With optB88-vdW//rev-vdW-DF2, we obtain for the reaction CH2CHCH* → CHCHCH* + H* on Si-terminated PtSi(011) (axes b < a < c) (remark: the same calculation in rev-vdW-DF2 missed its lab check; the barrier may be too low, as DFT didn't follow the whole path) a forward activation barrier from the adsorbed reactant of 1.58 eV.